According to TASK, near-interface oxygen vacancy in a-Al₂O₃/a-SiO₂ (distance from interface 1 into the amorphous SiO₂: 0.5 Å) (remark: one site in one model; the defect moves or rebonds away from this site; the same calculation in HSE06 missed its lab check) has an Et − Ev (0/-2), a-Al₂O₃ of 5.09 eV.
According to HSE06, interstitial O near the interface of Al2O3 on Al0.25Ga0.75N(0001) (5.9 Å into the Al0.25Ga0.75N from interface 1, the Ga face, (0001), of Al0.25Ga0.75N against Al2O3, bonded to 1 Al + 3 Ga at charge +2, bonded to 1 Al + 2 Ga at charge -2) (remark: one site in one model; a metastable level; includes a wider rearrangement of the stack; the defect moves or rebonds away from this site; this method missed its lab check) has an Et − Ev (+1/0), a-Al₂O₃ of 1.79 eV and a depth of the (+1/0) defect level below the conduction band edge of amorphous Al₂O₃ of 3.65 eV.